mBEEF run on MoTa2Si2 (P4/mbm) finished: E_form = -0.41 eV/atom
r2SCAN run on Ga2Al4N3As3 (Pmm2) finished: E_form = -0.65 eV/atom